First-principles data

rutile-phase TiO<sub>2</sub> containing 2 Y and 1 W in place of Ti atoms per 8 formula units, lowest arrangement found, stress-free, space group Imm2, the ideal rutile cell's axes a ≤ b / PBEsol (remark: not checked against measurements) / cell parameter a: 4.756 Å / b-axis length: 4.756 Å / cell length c: 3.151 Å / volume per f.u.: 35.53 Å³ / largest cell-angle deviation Δθ<sub>max</sub> from 90°: 4.4 degrees
ZB GaN containing 4.17% scandium (cation basis), stress-free, one quasi-random Ga46Sc2N48 cell / r2SCAN / unit-cell parameter a: 4.515 Å
(Ca, Ti)-codoped w-AlN with Ca on 8.33% and Ti on 8.33% of cation sites, (0001) film at +1% biaxial strain, one quasi-random Al40Ca4Ti4N48 cell / LDA (remark: not checked against measurements) / unit-cell parameter a: 3.194 Å / c-axis length: 4.932 Å
wurtzite AlN with 8.33% La on the cation sublattice, the La atoms occupying only every other basal plane, stress-free, Al44La4N48 cell / PBEsol (remark: not checked against measurements) / unit-cell parameter a: 3.181 Å / c-axis length: 5.095 Å